ZrNbRuC [P-6m2], Ti substituting for Nb, 1 in 8 by optB88-vdW (remark: doubtful: it includes the strain energy of another functional's geometry) → substitutional energy -0.5 eV
CaCu2O4 [Pmna], Hg substituting for Cu, 1 in 8 by r2SCAN (remark: doubtful: two programs disagree under PBEsol) → substitutional energy 2.1 eV
Nb2S [C2/m], Se substituting for S (site 1 of 2), 1 in 12 by PET-MAD-S 1.6 (machine-learned potential) → substitutional energy 0.6 eV
InZnBr3 (indium zinc bromide) [No. 1], Au substituting for Zn (AuZn) (site 1 of 2), 1/6 substitution by HSE06 (remark: doubtful: it includes the strain energy of another functional's geometry) → substitutional energy 2.9 eV
CaTaAs2 [R-3m], La substituting for Ca, 1 in 7 by LDA (remark: doubtful: it includes the strain energy of another functional's geometry) → substitutional energy -0.3 eV
intermetallic MgTa2Pd9 [No. 123], Sc substituting for Ta (ScTa), 1/8 substitution by PBEsol (remark: doubtful) → substitutional energy -2.1 eV
Fe2NiTe2 (iron nickel telluride), Co substituting for Fe (CoFe) in a sheet, 1/8 substitution by r2SCAN (remark: doubtful) → substitutional energy 0.1 eV
Ge3Si2 [I-4m2], Sn substituting for Si (site 1 of 2), 1 in 20 by MACE-MPA-0 (machine-learned potential) → substitutional energy 0.3 eV
intermetallic VNiGa [No. 187], Al substituting for Ga (Al_Ga), 1/12 substitution by PBEsol → substitutional energy 0.1 eV
Hf3S4Se4Sn [No. 156], Br substituting for S (BrS) (site 2 of 4), 1/12 substitution by PET-OMat-S+D3(BJ) (machine-learned potential) → substitutional energy 0.1 eV
SnGe2 (tin germanide) [No. 8], As substituting for Ge (AsGe) (site 6 of 8), 1/24 substitution by HSE06 (remark: doubtful: it includes the strain energy of another functional's geometry) → substitutional energy 0.5 eV
Ba2ZrFeO6 [Fm-3m], La substituting for Ba, 1 in 6 by r2SCAN (remark: doubtful: it includes the strain energy of another functional's geometry) → substitutional energy -2.2 eV
CN7Nb3Ti5 [No. 8], Bi substituting for Ti (BiTi) (site 3 of 4), 1/10 substitution by PBEsol → substitutional energy 8.4 eV
Sr5Cu2O8 (strontium copper oxide) [No. 139], Pb substituting for Sr (PbSr) (site 2 of 2), 1/15 substitution by r2SCAN → substitutional energy 4.2 eV
stannite-type Cu2SiTe4Zn, Sb substituting for Te (SbTe), 1/16 substitution by HSE06 (remark: doubtful: it includes the strain energy of another functional's geometry) → substitutional energy 1.2 eV
Cu2HgSnTe4 (copper mercury tin telluride) [No. 121], Mo substituting for Cu (MoCu), 1/8 substitution by r2SCAN (remark: doubtful) → substitutional energy 2.4 eV